compound & symmetry & system & theory & calculated smallest direct gap [eV] \\
\hline
ZnCdAt4 & P2221 & +1.8% shear strain between [010] and [001] & optB86b-vdW & 1.727 \\